According to HSE06+D3(BJ), an O vacancy with added 2 F near the interface of amorphous Al2O3 on SnO(001) (2.7 Å into the SnO from interface 1) (remark: one site in one model; shallow levels aren't counted; its depth differs with its charge) has a stable charge state across the SnO band gap of 0.00 e.